DFT results

crystal & space group & method & result \\
\hline
C₁₇H₁₇N₃OS & P1̄ & r2SCAN+rVV10 & average Bader volume per C atom 10.0 Å3; average Bader volume per H atom 6.4 Å3; average Bader volume per O atom 17.3 Å3; average Bader volume per N atom 11.8 Å3; average Bader volume per S atom 26.7 Å3 \\
CeI2Br & P21/m & r2SCAN+U & average Bader volume per Ce atom 21.5 Å3; average Bader volume per I atom 44.2 Å3; average Bader volume per Br atom 32.7 Å3 \\
ordered KBr₀.₇₅Cl₀.₂₅ & Cmmm & r2SCAN+rVV10 & average Bader volume per K atom 21.8 Å3; average Bader volume per Br atom 47.2 Å3; average Bader volume per Cl atom 41.4 Å3 \\
MgRhZn₂ & I4/mmm & r²SCAN & average Bader volume per Mg atom 5.2 Å3; average Bader volume per Rh atom 21.9 Å3; average Bader volume per Zn atom 15.0 Å3 \\